First-principles data

r2SCAN+rVV10 gives Fm-3m Cu(100) on Fm-3m ScSe(100) a work of separation of 1.49 J/m², a shortest distance across of 2.52 Å and a contact potential of 1.54 eV.
HSE06 + SOC predicts that the MgZnO (25% Mg)/ZnO heterojunction on a (0001) Cd0.1875Zn0.8125O substrate (remark: this method failed a lab check: barrier for holes) has a hole barrier from the first layer into the second of -0.205 eV.